interstitial H in amorphous In-Mg oxide (In:Mg = 5:1), 145-atom sample no. 1, Fermi level at the conduction band minimum, against ½H2
functional: DD-PBE0
remark: a learned potential made the glass; not checked against measurements
formation energy at the most stable site (charge +1): -1.12 eV
formation energy at the most stable site (charge -1, counting only the hydride at -1): 0.67 eV
formation energy at the most stable site (charge -1, as a hydroxyl beside two trapped electrons): 0.21 eV

H_i in a-In-Sn-Zn-O (In:Sn:Zn = 4:1:1), 150-atom sample no. 5, Fermi level at the conduction band minimum, against ½H2
functional: HSE06 (relaxed in HSE06)
remark: a learned potential made the glass; not checked against measurements
formation energy at the most stable site (charge +1): -1.66 eV
formation energy at the most stable site (charge -1, counting only the hydride at -1): 0.98 eV

H_i in a-In-Ga-Sn-O (In:Ga:Sn = 4:1:1), 155-atom sample no. 5, Fermi level at the conduction band minimum, against ½H2
functional: r2SCAN meta-GGA
remark: a learned potential made the glass; not checked against measurements; the trap may ionise in a larger cell; includes a lasting rearrangement of the glass
formation energy at the most stable site (charge -1, as a hydroxyl beside two trapped electrons): 0.78 eV

H_i in a-In-Hf-Zn-O (In:Hf:Zn = 3:1:2), 145-atom sample no. 5, Fermi level at the conduction band minimum, against ½H2
functional: HSE06 (relaxed in HSE06)
remark: a learned potential made the glass; not checked against measurements
formation energy at the most stable site (charge +1): -0.69 eV
formation energy at the most stable site (charge -1, counting only the hydride at -1): 0.49 eV